Simulation summary

compound & case & method & remark & electron affinity [eV] \\
\hline
Mo$_3$S$_4$Se$_2$ & 2D slab, +0.5% biaxial strain in its plane & DFT-r2SCAN & doubtful & 4.64 \\
CdF$_2$ (cadmium fluoride) & 2D slab, +3.2% uniaxial strain along a shortest lattice vector, other dimensions held & RPBE & - & 4.57 \\
MoSSe & 2D slab & DFT-PBEsol & doubtful & 3.61 \\
ordered TiSe$_{1.5}$S$_{0.5}$ & 2D slab & PBE+rVV10L & - & 5.70 \\